Computed values

| compound | symmetry | case | functional | remark | work function [eV] | measured |
|---|---|---|---|---|---|---|
| HfTiSi2 | Pmn21 | (100) surface, 5.5 Å film | DFT-PBEsol | - | 4.0 | - |
| GeSb2Se4 | R3m | sheet, 2 layers | rev-vdW-DF2 | doubtful | 4.7 | - |
| Ta2NbN3(10-10) | P-62c, #190 | 4.5 Å film | DFT-PBEsol | - | 4.4 | - |
| Rh2O3(0001) | R-3c, #167 | 4.7 Å film | DFT-PBE | - | 5.1 | - |
| NiIrSi2(100) | Pmn2_1, #31 | 6.9 Å film | r2SCAN+rVV10 | - | 5.0 | - |
| TiSi(100) | Cmmm, #65 | 7.3 Å film | DFT (LDA) | - | 4.1 | - |
| W2Mo5 | - | film, in (001) orientation,, about 10 Å thick ({411} on the underlying cubic axes) | DFT-PBE | - | 3.8 | - |
| AlCu | R-3m | (10-10) surface, 6.4 Å film | r2SCAN+D3(BJ) | - | 4.3 | - |
| SrHg | - | film, in (110) orientation,, about 8 Å thick, with Ba for the outermost Sr | DFT-PBE | - | 2.5 | - |
| clausthalite (PbSe) | - | (110)-oriented surface, 6.4 Å film | DFT-r2SCAN | - | 4.3 | - |
| α-MoSi2 | I4/mmm | (110) surface, 4.6 Å film | AM05 | - | 4.1 | MoSi2 (I4/mmm): work function = 4.73 eV |
| B20 OsSi(001) | - | 11.9 Å film | DFT-PBEsol | - | 5.0 | - |